* m-zirconium oxide, vanadium substituting for Zr, charge -2, spin 3/2, about C1 symmetry, nucleus: V with 6 O at 2.05 to 2.30 Å, part of the defect and with the most spin: r²SCAN on HSE06 geometries (remark: transition-metal guests' couplings missed their lab check; the orbital term is left out, and may be large) isotropic ⁵¹V hyperfine coupling a -116 MHz, axial ⁵¹V hyperfine coupling b (A∥ = a + 2b) 4.17 MHz
* monoclinic hafnium dioxide, vanadium substituting for Hf, charge +2, spin 1/2, about C1 symmetry, nucleus: V with 6 O at 1.73 to 2.25 Å, part of the defect, 2.85 Å from the atom with the most spin: PBEsol on HSE06 geometries (remark: transition-metal guests' couplings missed their lab check; a lower, rearranged state exists) isotropic ⁵¹V hyperfine coupling a -0.47 MHz, axial ⁵¹V hyperfine coupling b (A∥ = a + 2b) 1.06 MHz
* beta-trisilicon tetranitride, vanadium substituting for Si, charge -2, spin 3/2, about Cs symmetry, nucleus: V with 4 N at 1.98 to 2.00 Å, part of the defect and with the most spin: hybrid DFT (HSE06) (remark: transition-metal guests' couplings missed their lab check; the orbital term is left out, and may be large) isotropic ⁵¹V hyperfine coupling a -93.0 MHz, axial ⁵¹V hyperfine coupling b (A∥ = a + 2b) -17.4 MHz
* wurtzite AlN in P63mc, vanadium (V, which isn't a vacancy) on Al's site, charge 0, spin 1, about C3v symmetry, nucleus: V with 4 N at 1.96 to 2.01 Å, part of the defect and with the most spin: hybrid DFT (HSE06) (remark: transition-metal guests' couplings missed their lab check; the orbital term is left out, and may be large) isotropic ⁵¹V hyperfine coupling a -93.9 MHz, axial ⁵¹V hyperfine coupling b (A∥ = a + 2b) 12.1 MHz
* hafnon (hafnium(IV) silicate), vanadium substituting for Hf, charge 0, spin 1/2, about D2d symmetry, nucleus: V with 8 O at 2.05 to 2.17 Å, part of the defect and with the most spin: PBEsol on HSE06 geometries (remark: transition-metal guests' couplings missed their lab check; the orbital term is left out, and may be large) isotropic ⁵¹V hyperfine coupling a -142 MHz, axial ⁵¹V hyperfine coupling b (A∥ = a + 2b) -103 MHz
* 4H-carborundum, vanadium substituting for Si next to the H interstitial, 4H polytype, charge 0, spin 1, on the quasi-cubic site of Si, about Cs symmetry, nucleus: V with 1 H at 1.74 Å and 5 C at 1.97 to 2.54 Å, part of the defect and with the most spin: r²SCAN on HSE06 geometries (remark: transition-metal guests' couplings missed their lab check; the orbital term is left out, and may be large) isotropic ⁵¹V hyperfine coupling a -48.1 MHz, axial ⁵¹V hyperfine coupling b (A∥ = a + 2b) 37.2 MHz